Calculated properties

(101)-oriented Zr2CoCuGe2 surface (space group I-42d), ISPIN = 1 / r²SCAN (remark: may be polar) / surface energy γ 2.1 J m-2
Ga4BiSb3 (space group Pmn21), (120) surface / r²SCAN / surface energy γ 0.4 J m-2
(21-30)-oriented ReB2-type ruthenium diboride surface / r2SCAN+rVV10 / surface energy γ 3.0 J m-2
(01-12)-oriented CoSc(BO3)2 surface (space group R-3), ISPIN = 1 / r²SCAN / surface energy γ 1.4 J m-2
(010)-oriented Sc3SiSe2 surface (space group Immm) / r²SCAN / surface energy γ 0.9 J m-2
CaSn4Te5 (space group P4/mmm), (100) surface / r2SCAN+rVV10 / surface energy γ 0.4 J m-2
(110)-oriented Mg2CuAgSb2 surface (space group I-4c2) / r2SCAN+rVV10 / surface energy γ 0.7 J m-2
nitrogen(III) fluoride (NF3) (space group I-43d), (310) face / r2SCAN+rVV10 / surface energy γ 0.1 J m-2
Tl2Si2O5 (space group R32), (0001) surface / r²SCAN / surface energy γ 0.2 J m-2
(100)-oriented AlGe2As surface (space group Pmm2) / r²SCAN (remark: may be polar) / surface energy γ 1.0 J m-2
(101)-oriented Na4Ag2O surface (space group I4/mmm) / r²SCAN / surface energy γ 0.3 J m-2
(211)-oriented TaNb6Al surface (space group Pmm2) / r²SCAN / surface energy γ 2.4 J m-2
Mn3CoPd2 (space group P-3m1), (0001) surface / r²SCAN / surface energy γ 1.9 J m-2
(011)-oriented LiSc2O3 surface (space group Immm) / r²SCAN / surface energy γ 1.2 J m-2
(111)-oriented Ti3W surface (space group Fm-3m) / r²SCAN / surface energy γ 2.2 J m-2
(311)-oriented Li2Sc2O surface (space group Fd-3m) / r2SCAN+rVV10 / surface energy γ 0.9 J m-2
antimony tritelluride (Sb2Te3) (space group P-3m1), (0001) face / r2SCAN+rVV10 / surface energy γ 0.1 J m-2
(11-21)-oriented BeGaAsTe surface (space group P3m1) / r²SCAN (remark: may be polar) / surface energy γ 0.7 J m-2
(131)-oriented NaInSb4 surface (space group F222) / r2SCAN+rVV10 (remark: may be polar) / surface energy γ 0.4 J m-2
(211)-oriented PaAu2Sn surface (space group Fm-3m) / PBEsol / surface energy γ 1.2 J m-2
TaNiB2 (space group C2/m), (11-2) surface, no spin / PBEsol / surface energy γ 3.0 J m-2
magnesium polonide (MgPo) (space group R-3m), (01-12) face / r²SCAN (remark: perhaps lowered by a distortion) / surface energy γ 0.4 J m-2
(10-1)-oriented Na7Au9S8 surface (space group C2) / PBEsol / surface energy γ 0.3 J m-2
(30-1)-oriented Ag2Bi4WO10 surface (space group Pc) / r2SCAN+rVV10 / surface energy γ 0.8 J m-2
iron mononitride (FeN) (space group F-43m), (331) face / r²SCAN (remark: may be polar) / surface energy γ 1.8 J m-2
(0001)-oriented CaLaAgSeS2 surface (space group R3m) / r²SCAN (remark: may be polar) / surface energy γ 0.5 J m-2
BaSnO2S (space group P4/mmm), (212) surface / r2SCAN+rVV10 (remark: perhaps lowered by a distortion) / surface energy γ 0.5 J m-2
RbNb3Se3 (space group P21/m), (100) surface / r²SCAN / surface energy γ 0.2 J m-2
Pb4Sn2TaAsO13 (space group Pmn21), (010) surface / r²SCAN / surface energy γ 0.7 J m-2
titania(B), (001) face / r²SCAN / surface energy γ 0.6 J m-2; vs observed: TiO2 (rutile, P42/mnm): mean surface energy 2.2 J/m² (calorimetry)
(010)-oriented NdLuSc2O6 surface (space group Pmn2_1) / r²SCAN / surface energy γ 1.4 J m-2
Na4(CN)2(CN2) (space group I-42d), (100) face / r²SCAN (remark: perhaps lowered by a distortion) / surface energy γ 0.2 J m-2